Calculated properties

compound  system  method  remark  result
Ga-Zn-O in the amorphous phase (Ga:Zn at. ratio 1:2)  Zn atom (bonded to 4 O at 1.92 to 2.05 Å), quenched structure 3, no defects  r²SCAN  such values missed their lab check; a learned potential made the glass  quadrupole coupling C_Q of ⁶⁷Zn 24.3 MHz; field-gradient asymmetry η 0.53
hydroxylated α-Al2O3(0001), with 15.3 bridging OH per nm²  reaction O-ZrCl3* + H2O → O-ZrCl2(OH)* + HCl (co-reactant's ligand exchange; following O-H* + ZrCl4 → O-ZrCl3* + HCl; the grafted Zr is bonded to one O and two OH of the surface), 1.37 nm² cell  HSE06-D3(BJ)//r2SCAN+rVV10  r2SCAN+rVV10 missed its lab check on barriers  activation barrier (from the adsorbed state) 0.79 eV; transition-state energy (relative to the separated reactants) 0.05 eV; reverse barrier (from the adsorbed products) 0.15 eV; overall barrier (largest rise from any state to a later one, desorption included) 1.22 eV
polar o-ZrO₂ co-doped on the cation sublattice with Al (6.25%) and W (3.12%)  fully relaxed, one Zr₂₉Al₂WO₆₄ SQS, lowest unconstrained polarization switching pathway found for 32 f.u.  r2SCAN+rVV10  -  volume per cation site (at the transition state) 33.93 Å³; theoretical band gap (at the transition state) 3.10 eV
gaseous Ir(EtCp)2  name: bis(ethylcyclopentadienyl)iridium  binary-encounter-Bethe (BEB) theory on G0W0 levels//ωB97X-D3(BJ)  not checked against measurements  total electron-impact ionization cross section at 8 eV 1.16 Å²; total electron-impact ionization cross section at 10 eV 3.38 Å²; total electron-impact ionization cross section at 12 eV 5.87 Å²; total electron-impact ionization cross section at 15 eV 11.3 Å²; total electron-impact ionization cross section at 20 eV 21.0 Å²; total electron-impact ionization cross section at 30 eV 34.6 Å²